When Ga2TaSbO8 in Imm2 is calculated with DFT-r2SCAN, the magnetization M is 0.0 Bohr magnetons per atom.
We ran DFT-r2SCAN on CaNi₁₀Zn₁₉ in P-1, no. 2 and found that its density is 7.79 g/cc, its E_coh per atom is 2.73 eV atom⁻¹ and its density of states at the Fermi level is 0.344 per eV per atom.
When TcSi₂₂O₄₄(PO₄) in C2, no. 5 is calculated with DFT-r2SCAN, the calculated energy band gap is 1.9 eV.
We ran DFT-r2SCAN on NaCu₄S₃ in R-3m, no. 166 and found that its E_form is -0.5 eV atom⁻¹.